First-principles data

| Formula | Symmetry | Case | Method | Result |
|---|---|---|---|---|
| Si3C5 | P-43m | - | PET-MAD-S 1.6 (machine-learned potential) | atomic volume 9.1 Å^3/atom |
| SnGe2SeTe2(11-20) surface | P3m1 | 6.3 Å film | GGA-PBE | electron affinity 4.24 eV |
| GeSi9 | R3m | P incorporated on the Si sublattice (site 9 of 9), 1 in 36 | DFT-LDA | a 3.841 angstrom; unit cell dimension c 46.63 angstrom; average distance from the dopant site to its 4 nearest neighbors 2.334 angstrom; change in cell volume per atom -0.645 % |
| HfTiSSe3 | P3m1 | - | r2SCAN+rVV10 | density of electronic states g(E) within roughly 0.4 eV on either side of the Fermi level 0.138 states/eV per atom |